First-principles data

According to r²SCAN ΔSCF, a Ga atom (with a share of the trapped electrons; neighbours O at 1.84, 1.90 and 1.93 Å; nearest metal Zn at 2.34 Å; 1.7 Å from the defect) at an O vacancy (charge 0; the missing O was bonded to 2 Ga and 3 Zn; nearest metals Zn at 1.7 Å, Ga at 1.7 Å, Ga at 2.3 Å, Zn at 2.4 Å and Zn at 2.5 Å) in amorphous InGaZnO4 with a low mass density of 5.53 g cm⁻³ (remark: not checked against measurements; a learned potential made the glass) has a XPS chemical shift ΔEb of the Ga 2p level relative to its mean in the defect-free film of -0.33 eV.